DFT results

We ran rev-vdW-DF2 on monoclinic Ba₂Ca₃Ag₂ in No. 12 and found that its density of states within about 0.2 eV of the Fermi level is 0.854 states/eV per atom.
We ran r2SCAN+SOC on substitutional Li on the Bi site (Li_{Bi}) in tetragonal La₂BiO₂ in No. 139 (substituted fraction x = 1/5) and found that its density of states within about 0.4 eV of the Fermi level is 0.181 states/eV per atom.
We ran PBEsol+D3(BJ) on ZnTe in Pmmn (remark: doubtful: it includes the strain energy of another functional's geometry) and found that its formation energy is -0.17 eV per atom. In the lab, ZnTe (zincblende, F-43m) shows a formation enthalpy of -120.5 kJ/mol, or -0.6244 eV/atom (298 K).
We ran HSE06+D3(BJ) on substitutional Al on the C site (Al_{C}) (site 3 of 4) in triclinic AgC₄NH₃I in No. 2 (substituted fraction x = 1/16) and found that its computed gap between filled and empty levels is 1.329 eV, its net spin moment of the cell is 1 μB and its largest spin moment on one atom is 0.218 μB.
When a neutral Ge vacancy in Mn6BGe2 in P31m (27-atom cell) is calculated with DFT-LDA, the density of states within about 0.4 eV of the Fermi level is 0.828 states/eV per atom, the spin polarisation near the Fermi level is -5.98 %, the net spin moment of the cell is 53 μB and the largest spin moment on one atom is 3.459 μB.
We ran HSE06 hybrid DFT on a (110) slab of monoclinic Fe₅Pt₄Pd in No. 10 (4.6 Å thin film) and found that its computed band gap is 0.00 eV.
When monoclinic AuSi₇C₈ in No. 8 (near configuration) is calculated with r2SCAN meta-GGA, the computed widest gap near the Fermi level is 0.865 eV and the computed gap between filled and empty levels is 0.000 eV.
We ran DFT (PBEsol) on a (110) slab of orthorhombic HfSnS₃Se in No. 44 (5.2 Å thin film) and found that its electron affinity is 4.91 eV.